Simulation summary

* reaction Ru(dmbd)* → Ru(CH3C(CH2)C(CH2)CH2)* + H* on Ru/Si-terminated CsCl-type RuSi(110), dmbd: 2,3-dimethylbutadiene: harmonic transition-state theory on RPBE//rev-vdW-DF2 (remark: the barrier may be too low, as DFT didn't follow the whole path) decadic logarithm of the forward rate coefficient in s⁻¹ at 200 °C 2.8, decadic logarithm of the forward rate coefficient in s⁻¹ at 300 °C 4.5, decadic logarithm of the forward rate coefficient in s⁻¹ at 400 °C 5.8, log10 of the reverse rate constant in s⁻¹ at 300 °C, per site at unit coverages 11.3
* one manganese atom on an unsupported, defect-free monolayer of 1H-WSe2: r²SCAN+rVV10 (remark: this method missed its lab check) binding energy at the most stable site, relative to the free atom (positive = bound) 0.51 eV, relative energy of the permeation transition state (reference: isolated atom) 0.51 eV, formation energy at the most stable site, referenced to bulk Mn 2.94 eV, energy relative to bulk Mn at the transition state for passing through 3.97 eV
* iridium (Ir) (space group Fm-3m), under a constant hydrostatic pressure of 4 GPa: PBEsol unit-cell edge length a 3.817 Å
* boron phosphide (BP) (space group F-43m), 30-degree Shockley partial, Burgers vector 1/6⟨112⟩, line along ⟨110⟩, glide plane (111), core structure: shuffle set, without the glide set's core column, dipole array with cores 15 Å apart: HSE06 on r²SCAN geometries (remark: not checked against measurements) average line energy of the B- and P-terminated dislocation cores, sum of core, elastic strain and fault terms 1.577 eV/Å
* gaseous MnO, name: manganese monoxide: binary-encounter-Bethe (BEB) theory on Hartree-Fock orbitals with an ωB97M-V threshold (remark: not checked against measurements; its ionization threshold is unsure; Hartree-Fock's electronic state may differ from DFT's) electron-impact TICS at 70 eV 4.57 Å², electron-impact TICS at 100 eV 4.60 Å², electron-impact TICS at 200 eV 3.99 Å², electron-impact TICS at 500 eV 2.59 Å², electron-impact TICS at 1000 eV 1.65 Å²
* MeSO3H adsorbed on bare Ru(0001), coverage 0.99 per nm², reacted: split into CH3SO2 (on Ru) and OH (on Ru), 1 S-O bond opened: rev-vdW-DF2 (remark: the same calculation in r2SCAN+rVV10 missed its lab check; other products may be lower) reactive adsorption energy from the gas (negative if exothermic) -2.93 eV
* molybdenum borocarbide (Mo2BC) (space group Cmcm), r2SCAN structure, axes c < a < b: PBEsol + Boltzmann transport with a constant relaxation time (remark: the same calculation in r2SCAN missed its lab check on Hall coefficients for a constant mean free path; the lattice has imaginary phonons at 295 K in one or more functionals; so anisotropic that a polycrystal's value can lie far from the mean) weak-field ordinary Hall coefficient at 295 K with the magnetic field along the a axis -1.81 ×10⁻¹⁰ m³/C, initial slope dρ_H/dB of the ordinary Hall resistivity for B ∥ b at 295 K (negative if electron-like) -1.36 ×10⁻¹⁰ m³/C, ordinary Hall resistivity per unit field ρH/B at 295 K for weak B along c (negative for electron-like conduction) -2.42 ×10⁻¹⁰ m³/C, directional mean of the ordinary Hall coefficient for ωcτ ≪ 1 at 295 K (RH < 0 for electrons) -1.86 ×10⁻¹⁰ m³/C
* gaseous cyclohexene: ωB97X-D3(BJ) Hirshfeld charge per CH group -0.02 e, Hirshfeld charge per CH2 group 0.01 e
* gas-phase reaction Mn(dmae)2 → Mn(dmae) + dmae, dmae: 2-dimethylaminoethoxo: ωB97M-V//PBE0-D3(BJ) (remark: not checked against measurements; the functionals disagree widely) BDE at 298 K 436.7 kJ mol⁻¹, Gibbs free energy change of the reaction at 298 K and 1 bar 374 kJ mol⁻¹, Gibbs free energy change of the reaction at 500 K and 1 bar 329 kJ mol⁻¹, Gibbs free energy change of the reaction at 700 K and 1 bar 284 kJ mol⁻¹
* the gas-phase dissociative electron attachment e⁻ + BCl2(OEt) → BCl2 + OEt⁻: PBE0-D3(BJ)//ωB97X-D3(BJ) (remark: not checked against measurements) thermodynamic threshold (T = 0 K) 4.10 eV
* ZrO2 in the tetragonal P42/nmc phase with 6.25% cerium substitution on the cation sublattice, stress-free, one quasi-random Zr30Ce2O64 cell: LDA (remark: the same calculation in r2SCAN+rVV10 missed its lab check) total energy difference with respect to the polar Pca2_1 polymorph -3.9 meV per formula unit
* As-doped Ge (Fd-3m, 2.0×10²⁰ cm⁻³, 0.463 at.% substitutional As), periodic array of neutral dopants, at the undoped r2SCAN lattice, no spin-orbit coupling, conduction band edge taken at L: LAK on r²SCAN geometries (remark: not checked against measurements) calculated host bandgap before doping 0.754 eV
* alpha-alumina, substitutional K impurity at the Al site: r²SCAN with HSE06 band edges (remark: a further charge may be stable) highest stable defect charge state 0.00 e, lowest thermodynamically stable charge state -2 e
* vapor-phase elimination of atomic H from ZnH(CF3) to give Zn(CF3): PBE0-D3(BJ)//ωB97X-D3(BJ) (remark: not checked against measurements) bond dissociation energy at 0 K 3.18 eV
* pair of neutral Cs and Ir atoms in vacuum, lowest electronic state found, relative to the separate atoms: scalar-relativistic PBE0 (remark: not checked against measurements) interatomic potential at 0.4 Å 8886.6 eV, interatomic potential at 0.45 Å 6189.6 eV, interatomic potential at 0.5 Å 4467.4 eV, interatomic potential at 0.6 Å 2486.2 eV, interatomic potential at 0.7 Å 1435.1 eV, interatomic potential at 0.8 Å 858.5 eV
* an isolated pair of neutral Ne and Nb atoms, lowest electronic state found, relative to the separate atoms: scalar-relativistic ωB97M-V (remark: not checked against measurements) interatomic potential at 1.8 Å 2.159 eV, interatomic potential at 2 Å 0.845 eV, interatomic potential at 2.2 Å 0.357 eV, interatomic potential at 2.4 Å 0.183 eV, interatomic potential at 2.6 Å 0.116 eV